Computed values

According to transition-state theory on rev-vdW-DF2//r²SCAN+rVV10, the reaction Sn-O-H* + GaMe3 → Sn-O-GaMe2* + CH4 (next cycle's ligand exchange; following O-H* + SnCl4 → O-SnCl3* + HCl and then O-SnCl3* + H2O → O-SnCl2(OH)* + HCl and then O-SnCl2(OH)* + H2O → O-SnCl(OH)2* + HCl and then O-SnCl(OH)2* + H2O → O-Sn(OH)3* + HCl; the grafted Sn is bonded to one O and one OH of the surface) on (101) surface of α-cristobalite SiO$_{2}$ with 4.9 Q³ silanols per nm² (1.63 nm² cell) (remark: r2SCAN+rVV10 missed its lab check on barriers; the starting surface has a lower form) has a log10 of the rate constant (s⁻¹) for reaction from the adsorbed state at 300 °C of 7.4 and a log10 of the rate constant (s⁻¹) for reaction from the adsorbed state at 400 °C of 8.1. According to DFT (r2SCAN), an O atom (bonded to 2 In and 1 Ga; 3.16 Å from the defect) at an O vacancy holding two H (charge +2; as one H on metal and a hydroxyl; the missing O was bonded to 2 In and 1 Ga; nearest metals In at 2.0 Å, In at 2.1 Å, Ga at 2.8 Å, Ga at 3.0 Å and Ga at 3.4 Å) in amorphous In-Ga-Zn oxide (In:Ga:Zn = 3:2:1) (remark: not checked against measurements; a learned potential made the glass; without the cell's charged background, about 0.2 eV higher per unit of positive charge; with the core hole its sign may differ) has an initial-state O 1s core-level shift (CLS) from the mean O binding energy in the defect-free film of -0.28 eV and an initial-state O 1s core-level shift (CLS) from the same atom's binding energy in the pristine structure of -0.12 eV.